Calculated properties

Formula & Space group & System & Functional & Result \\
\hline
RhAl5 & P-3m1 & - & PBEsol+DMFT & highest long-lived on-site d-electron moment in the paramagnetic (PM) phase 0.090 Bohr magnetons; max. instantaneous d moment 1.165 Bohr magnetons; quasiparticle mass renormalisation 1.069 \\
orthorhombic ordered PbS$_{0.25}$Se$_{0.25}$Te$_{0.5}$ & Pmm2, orthorhombic & - & DFT (PBEsol) & mean atomic volume 30.2 Å³/atom \\
triclinic FeMn$_5$Ni$_8$Pt$_2$ & P-1, triclinic & - & DFT (PBEsol) & unit-cell parameter a 4.374 Å; unit-cell parameter b 6.741 Å; c 6.757 Å; volumetric mass density 10.56 g cm⁻³; average nearest-neighbor distance ⟨d$_{NN}$⟩ 2.479 Å; min. Ni–1NN distance 2.454 Å \\
trigonal InNi$_2$PdSb & P3m1, trigonal & (0001) biaxial strain, ε = +2% & HISS+SOC & D(E) averaged from about 0.2 eV below to about 0.2 eV above E$_F$ 0.362 states/eV per atom; strain energy 11.85 meV per atom; average in-plane stress (tensile positive) 5.587 GPa \\
trigonal Cs$_2$H$_6$NiPd & P-3m1, trigonal & - & PBEsol+DMFT & highest long-lived on-site d-electron moment in the paramagnetic (PM) phase 0.000 Bohr magnetons; max. instantaneous d moment 0.973 Bohr magnetons \\
monoclinic Ag$_3$Ca$_2$O$_6$Ru & C2/m, monoclinic & - & r2SCAN meta-GGA & unit-cell parameter a 5.756 Å; unit-cell parameter b 10.02 Å; c 6.541 Å; volumetric mass density 5.548 g cm⁻³; average nearest-neighbor distance ⟨d$_{NN}$⟩ 2.052 Å; lattice parameter β (conventional cell) 107.6 degrees \\
tetragonal Au$_2$Cr & I4/mmm, tetragonal & -1.2% [001] uniaxial strain & PBEsol+DMFT & highest long-lived on-site d-electron moment in the paramagnetic (PM) phase 4.249 Bohr magnetons; max. instantaneous d moment 4.347 Bohr magnetons \\
AuAg2Sn4 & C2/m & - & GAM & D(E) averaged from about 0.2 eV below to about 0.2 eV above E$_F$ 0.394 states/eV per atom \\